First-principles data

Q: What does r2SCAN give for InMg2N (R-3m, no. 166)?
A: The volume is 16.9 Å³/atom.

Q: What does r2SCAN give for SrRuO3 (I4/mcm) (-0.5% biaxial strain in the (110) plane) (remark: without LO-TO splitting)?
A: The top optical phonon is 664 cm-1.

Task: estimate the HSE06+D3(BJ) result for Nb2CP2 (C2/m).
Answer: theoretical band gap 0.00 eV

Q: What does AM05 give for NiPd2Sn (Fm-3m, no. 225) (on the lattice of Pd2AgSn)?
A: The net moment is 0.00 μB/atom.